[r2SCAN] MnRh2In in P4/mmm, no. 123, neutral Rh_In center, biaxially strained by -1% in the (001) plane, supercell of 32 atoms, pure-element chemical potentials: formation enthalpy = 1.9 eV
[r2SCAN+D3(BJ)-ATM] In3N2P in P1, Ge substituting for N (site 3 of 4), 1 in 8: ΔE_sub = 1.0 eV
[LDA] YMnPdSi2, (100) film, about 8 Å thick, with Fe for the outermost Mn: calculated band gap = 0.0 eV
[r2SCAN+SOC] La3Rh7Au2 in C2/m, no. 12, neutral La_Au center, supercell size: 36 atoms: DOS within ~0.4 eV of E_F = 0.660 states/eV per atom
[PET-OMAD-S (machine-learned potential)] MgMoRh2 in P4/mmm, no. 123, In_Mg center, site fraction 1/8: ΔE_sub = -0.1 eV
[PET-OMat-S (machine-learned potential)] Mg6La2Si3 in P31m, no. 157, neutral Si_Mg center (7-fold site), 66-atom cell, μ_i = μ_i(pure element): formation enthalpy = 0.8 eV
[HSEsol] AgCd2InSe4 in Fmm2, no. 42: calculated band gap = 1.1 eV
[HSE06] Mg4RhNi in P4/mmm, no. 123, (110) surface plane, 8.8 Å slab (remark: doubtful): DOS within ~0.2 eV of E_F = 0.324 states/eV per atom
[r2SCAN] LaScSn6 in P4/mmm, no. 123, neutral V_La center, supercell size: 32 atoms: DOS within ~0.4 eV of E_F = 0.487 states/eV per atom
[HSE06] Ag2PdO2 in C2/m, (110) surface, 11.3 Å film: calculated band gap = 1.2 eV
[HISS] Mg2HfGa5 in I4/mmm: calculated band gap = 0.0 eV
[LDA] ReO3 in P6/mmm, no. 191, (10-10) surface plane, 12.3 Å slab (remark: doubtful: it includes the strain energy of another functional's geometry): γ_surf = 1.3 J m⁻²
[PET-OMat-S (machine-learned potential)] Ba3Cu2Si4 in C2/m, (001) surface, 8.7 Å film: γ_surf = 0.7 J m⁻²
[r2SCAN] BaAg2InSn in Imm2, no. 44, (100) surface plane, 9.4 Å slab: DOS within ~0.2 eV of E_F = 0.318 states/eV per atom
[r2SCAN+D3(BJ)-ATM] Sr2CuOsO6 in I4/m, no. 87: net spin moment = 0.2 μB/atom
[LAK] Bi2Sb2Se3Te3, neutral Sb-on-Te antisite (3-fold site) in a sheet, 20-atom cell: M_tot per cell = 1 μ_B, max. atomic spin moment m_s = 0.152 μ_B
[r2SCAN] awaruite (Ni3Fe), Re_Ni center, site fraction 1/24: DOS within ~0.4 eV of E_F = 0.674 states/eV per atom, near-E_F spin polarization = -46.38 %, max. atomic spin moment m_s = 3.196 μ_B
[HSE12] BaMn2Bi2 in I4/mmm, no. 139, (100) surface plane, 4.5 Å slab (remark: not the ground state; doubtful: it includes the strain energy of another functional's geometry): γ_surf = 0.6 J m⁻²
[HSE06] Au3Ag7In2 in P3m1, no. 156, neutral Au_i center, 48-atom cell, μ_i = μ_i(pure element) (remark: doubtful: it includes the strain energy of another functional's geometry): formation enthalpy = 1.9 eV
[MACE-MPA-0 (machine-learned potential)] Sr2AlGeAs in P2_1/m, no. 11: volume per atom = 30 A^3/atom
[r2SCAN] MnGa2S2Se2 in P1, no. 1, neutral V_Se center (site 1 of 2), 35-atom cell, μ_i = μ_i(pure element): formation enthalpy = 2.8 eV
[MS-PBEl] Ti3Sn in Pm-3m, no. 221: DOS within ~0.4 eV of E_F = 1.380 states/eV per atom
[PET-OMat-S (machine-learned potential)] MgZrSb2 in P-3m1, no. 164: volume per atom = 26 A^3/atom
[r2SCAN] Ru3IrCu2Al6 in P4/mmm, neutral Ir vacancy, 48-atom cell, from the pure elements: formation enthalpy = 1.6 eV